Simulation summary

Mn-Fe-Zn compound MnFe14Zn (Cmmm) by r²SCAN → electric field gradient (EFG) V_zz at manganese nuclei 2.47 ×10²¹ V/m², manganese electric field gradient (EFG) asymmetry parameter 0.67, unsigned quadrupole coupling constant (QCC) of Mn 19.7 MHz, frequency of the uppermost Mn NQR line 5.51 MHz, electric field gradient (EFG) V_zz at zinc nuclei 0.46 ×10²¹ V/m², zinc electric field gradient (EFG) asymmetry parameter 0.23
La-Mn-Ir compound LaMn2Ir3 (P6/mmm) by r²SCAN → electric field gradient (EFG) V_zz at lanthanum nuclei 3.56 ×10²¹ V/m², lanthanum electric field gradient (EFG) asymmetry parameter 0.00, unsigned quadrupole coupling constant (QCC) of La 17.7 MHz, frequency of the uppermost La NQR line 3.80 MHz, electric field gradient (EFG) V_zz at manganese nuclei -5.04 ×10²¹ V/m², manganese electric field gradient (EFG) asymmetry parameter 0.00
Hf-Ti-Ru-Rh compound HfTiRuRh (P4mm) by r²SCAN → electric field gradient (EFG) V_zz at hafnium nuclei 2.50 ×10²¹ V/m², hafnium electric field gradient (EFG) asymmetry parameter 0.00, unsigned quadrupole coupling constant (QCC) of Hf 204 MHz, frequency of the uppermost Hf NQR line 43.6 MHz, electric field gradient (EFG) V_zz at titanium nuclei 0.10 ×10²¹ V/m², titanium electric field gradient (EFG) asymmetry parameter 0.00
Ba6Mn5OS15 (C2221) by r²SCAN → electric field gradient (EFG) V_zz at oxygen nuclei 7.17 ×10²¹ V/m², oxygen electric field gradient (EFG) asymmetry parameter 0.53, unsigned quadrupole coupling constant (QCC) of O 4.44 MHz, frequency of the uppermost O NQR line 1.27 MHz